First-principles data

crystal & space group & functional & electron band mass [m₀] \\
\hline
SrCa2N2 & #164 & DFT (r2SCAN) & 0.28 \\